compound  space group  system  theory  result
ZrNi$_{4}$Ag  F$\bar{4}$3m  +2.4% biaxial strain in the (001) plane, other dimensions held  DFT (PBEsol)  ρ(300 K) 15.2 μΩ cm
Sc$_{2}$BAlN$_{4}$  P3m1  -  LDA+SOC  atomic volume 10.9 Å^3/atom